Computed values

DFT (r2SCAN) gives the (1 0 0) face of Hg3STe2 [Cmc2_1, orthorhombic] (13.4 Å thick) an ionization energy of 5.32 eV.
optPBE-vdW predicts that the Ga_Zn defect in ZnSn2 [I4/mcm, tetragonal] (substituted fraction x = 1/8) has a density of states within about 0.4 eV of the Fermi level of 0.459 states/eV per atom.
DFT (PBEsol) gives the V_Ti^{0} defect (next to 8 Ir, 2 Nb and 2 Ti) in Ti5NbIr6 [Immm, orthorhombic] (24-atom supercell, referenced to the pure elements) a defect formation energy of 3.48 eV.
DFT (PBEsol) predicts that KRbLiHgF6 [F-43m] has a volume of 14.8 Å³/atom.
hybrid DFT (HSE06) predicts that the (100) surface of BeHg3Te4 [I-42m] (12.6 Å film) (remark: doubtful: the cells may differ in a second way, such as a distortion that only some of them made, so their differences needn't come from the stated change) has a surface energy of 0.42 J/m2.
DFT (r2SCAN) gives the (11-20) face of LiBaInCl6 [P312, trigonal] (9.9 Å thick) a calculated smallest direct gap of 3.674 eV.
DFT (PBEsol) gives TiRuRhIn [F-43m, cubic] a calculated band gap of 0.00 eV.
DFT (r2SCAN) gives C substituting for Se in rock-salt MgSe [Fm-3m] (1 in 27) a lattice constant a of 5.448 Å, a mean distance from the doped site to its 6 nearest neighbours of 2.504 Å and a change in volume per atom of -1.377 %.
DFT (r2SCAN) predicts that Fe2CoPd8 [C2/m, monoclinic] (remark: doubtful: it includes the strain energy of another functional's geometry) has an energy of formation of -0.12 eV/atom.
optB88-vdW gives Ga2Al3N3P2 [R3m, rhombohedral] a density of states within about 0.4 eV of the Fermi level of 0.075 states/eV per atom.
DFT (PBEsol) gives CoAl [P2_13, cubic] a volume of 11.7 Å³/atom.
DFT (PBEsol) gives Fe substituting for Mn in MnAu3Cu4 [Pmma] (1 in 4) a density of states within about 0.4 eV of the Fermi level of 0.426 states/eV per atom, a spin polarisation near the Fermi level of -32.16 %, a net spin moment of the cell of 15 μB and a largest spin moment on one atom of 3.798 μB.